Computed values

vacuum-separated Hf0.5Zr0.5O2 (001) slab containing 6 cation planes and constructed from the non-centrosymmetric orthorhombic structure (space group Pca2_1), c polar axis, Hf and Zr ordered in alternate planes, 1×2 lateral cell, 2 pairs of OH⁻ (positive face) and H⁺ (negative face), 2 Dy at Hf sites plus 1 O vacancy per 53 Å² cell, dopants in the surface cation layer of the negative face; LDA on r2SCAN+rVV10 geometries (remark: not checked against measurements; includes a lasting rearrangement of the host); incorporation energy per Dy dopant from C-type Dy2O3, with monoclinic HfO2 as by-product: -0.472 eV per Dy
vacuum-separated HfO2 (100) slab containing 6 cation planes and constructed from the non-centrosymmetric orthorhombic structure (space group Pca2_1), polar axis c, 1×2 cell, bare, 2 Dy for Hf and 1 O vacancy per 51 Å² cell, dopants in the middle layers; PBEsol on r2SCAN+rVV10 geometries (remark: not checked against measurements; the doped film is only metastable; includes a rearrangement of a face); incorporation energy per Dy dopant from C-type Dy2O3, with monoclinic HfO2 as by-product: 0.616 eV per Dy; absolute difference in vacuum-level step between the doped and undoped films: 0.38 eV